Computed values

[HSE06 hybrid DFT] Si vacancy with N in place of C beside it near the interface of SiO2 on the polar faces of 4H-SiC, 3.2 Å inside 4H-SiC from interface 1, SiO2/4H-SiC on the (0001) Si face (remark: one site in one model; a metastable level; the defect moves or rebonds away from this site; includes a wider rearrangement of the stack; its rebonding leaves an atom further out short of a bond; this method missed its lab check): transition level above valence band of 4H-SiC (+3/+2) = 0.49 eV, transition level above valence band of 4H-SiC (+2/+1) = 0.53 eV
[r2SCAN meta-GGA] interstitial carbon near the 4H-SiC(0001)/Al2O3 interface, 3.6 Å into the 4H-SiC from interface 2, the C face, (000-1), of 4H-SiC against Al2O3, bonded to 1 C + 3 Si at charge +2, bonded to 1 C + 3 Si at charge -2 (remark: one site in one model; includes a wider rearrangement of the stack; not converged with the cell's size; the same calculation in HSE06 missed its lab check): transition level above valence band of 4H-SiC (-1/-2) = 2.01 eV